Formula  Space group  Case  Theory  Remark  Result
Ba2PbRuS6  #123  under 4 GPa pressure  WC  doubtful  spin polarisation near the Fermi level -43.24 %
IrMn7  #225  -  DFT-PBEsol  doubtful  spin polarisation near the Fermi level 6.49 %
Ca6CrO7S  #216  -  MS-PBEl  -  spin polarisation near the Fermi level 99.94 %; largest spin moment on one atom 2.115 μB
AsAuC2Mn4  #187  -  DFT-PBEsol  -  spin polarisation near the Fermi level -46.18 %; shear modulus (Hill average) 88.56 GPa; Young's modulus (Hill average) 232.1 GPa; elastic constant C11 319.3 GPa; elastic constant C12 131.2 GPa; elastic constant C13 156.0 GPa
Ti5Co4Al  P4/mmm  -3% biaxial strain in the (110) plane  WC  -  spin polarisation near the Fermi level 3.52 %; largest spin moment on one atom 0.576 μB
CoCuNiW  #216  same cell size and shape as WRhCoCu  DFT-HSE06  -  spin polarisation near the Fermi level 50.71 %
CrMoPt6  P-6m2  -  DFT-r2SCAN  -  spin polarisation near the Fermi level 22.68 %; shear modulus (Hill average) 85.84 GPa; Young's modulus (Hill average) 231.9 GPa; elastic constant C11 413.1 GPa; elastic constant C12 185.5 GPa; elastic constant C13 188.8 GPa
Co2CuMg2O5  #38  -  DFT-r2SCAN  -  spin polarisation near the Fermi level -52.17 %; largest spin moment on one atom 2.261 μB
CoLaZn3  #221  under 15 GPa pressure  mTASK  doubtful  spin polarisation near the Fermi level -12.87 %; largest spin moment on one atom 1.306 μB
AgAsC2Mn4  #187  -  DFT-r2SCAN  -  spin polarisation near the Fermi level -15.09 %; shear modulus (Hill average) 64.19 GPa; Young's modulus (Hill average) 164.0 GPa; elastic constant C11 251.9 GPa; elastic constant C12 106.2 GPa; elastic constant C13 70.33 GPa
F6KRe  #225  -  DFT-r2SCAN  -  spin polarisation near the Fermi level 100 %; largest spin moment on one atom 1.686 μB
Fe2Pt  Fd-3m  spins parallel  DFT-PBEsol  doubtful  spin polarisation near the Fermi level 5.59 %